DFT results

AgCu2O4 (I4_1/a)
functional: r²SCAN
plasma frequency: 2.04 eV
rms Fermi velocity: 1.99 ×10⁵ m/s
resistivity times mean free path: 26.4 ×10⁻¹⁶ Ω m²
lowest plasma frequency: 1.61 eV
highest plasma frequency: 2.23 eV
resistivity times mean free path along best axis: 22.3 ×10⁻¹⁶ Ω m²

BaEuCu2Sb2 (P-3m1)
functional: r2SCAN+rVV10
plasma frequency: 1.17 eV
rms Fermi velocity: 2.93 ×10⁵ m/s
resistivity times mean free path: 112 ×10⁻¹⁶ Ω m²
lowest plasma frequency: 0.55 eV
highest plasma frequency: 1.38 eV
resistivity times mean free path along best axis: 82.5 ×10⁻¹⁶ Ω m²

Zr6CN3 (R3)
functional: r²SCAN
plasma frequency: 2.55 eV
rms Fermi velocity: 2.43 ×10⁵ m/s
resistivity times mean free path: 20.3 ×10⁻¹⁶ Ω m²
lowest plasma frequency: 2.52 eV
highest plasma frequency: 2.56 eV
resistivity times mean free path along best axis: 20.1 ×10⁻¹⁶ Ω m²

HoIr2Si2 (P4/nmm)
functional: r²SCAN
plasma frequency: 4.10 eV
rms Fermi velocity: 5.04 ×10⁵ m/s
resistivity times mean free path: 15.8 ×10⁻¹⁶ Ω m²
lowest plasma frequency: 2.26 eV
highest plasma frequency: 4.76 eV
resistivity times mean free path along best axis: 12.0 ×10⁻¹⁶ Ω m²